Calculated properties

Within ωB97M-V/SMD//B3LYP-D4 with 12 explicit outer waters plus a DLPNO-CCSD(T) correction found without them, the aqueous half-reaction [SbF(OH)5]⁻ + 2 H⁺ + 2 e⁻ ⇌ [SbF(OH)3]⁻ + 2 H2O (remark: the method's mean absolute error on like measurements is 0.09 V) is found to have a standard reduction potential vs SHE of 0.39 V.
Within r²SCAN, N_O in amorphous In-Ga-Zn-O (In:Ga:Zn = 1:4:1) (at an O site with original Ga–O bond lengths of 1.83, 1.87 and 1.97 Å) (remark: a learned potential made the glass; not checked against measurements, and a related check on crystals missed; the RPA puts such levels lower in energy; one site in one model) is found to have a transition level below conduction band (+1/-1) of 1.11 eV.